Within r2SCAN meta-GGA, Bi3Ir3O11 in Pn-3 (remark: the magnetic order is undecided) is found to have a largest atomic moment of 0.28 μB, a magnetisation of 0.00 T, a size of the spin polarisation at Fermi level of 0.00 % and a lead of parallel spins over the best other order of -10 meV per magnetic atom.